vanadium aluminum carbide (VAl3C3) [No. 194]
functional: r2SCAN
shear modulus of elasticity: 135 GPa
Young modulus: 325 GPa